Simulation summary

Formula & Case & Theory & Result \\
\hline
homogeneous gas-phase protolytic reaction between YCl3 and HCOOH producing Y(HCOO)Cl2 and HCl & - & ωB97X-D3(BJ) & Y–Cl bond distance (reacting bond, first reactant) 2.43 Å; Mayer's bond order for the reacting yttrium-chlorine bond in the first-listed reactant 1.02; Hirshfeld atomic charge on yttrium in reactant 1 0.87 e; internuclear distance of the reacting H–O bond in the second reactant 0.97 Å; BO_Mayer(H–O) of the reacting bond in reactant 2 0.95 \\
the reactant complex of the gas-phase protolysis YCl3 + H2O2 → Y(OOH)Cl2 + HCl & singlet & ωB97X-D3(BJ) & Y–Cl separation for the bond that undergoes scission in the reaction 2.48 Å; yttrium-chlorine bond order from Mayer analysis for the bond that the reaction breaks 0.90; H–O separation for the bond that undergoes scission in the reaction 0.98 Å; hydrogen-oxygen bond order from Mayer analysis for the bond that the reaction breaks 0.92; Y-O internuclear distance for the bond formed in going from reactants to products 2.42 Å; Mayer bond order for the yttrium–oxygen bond established in the course of the reaction 0.39 \\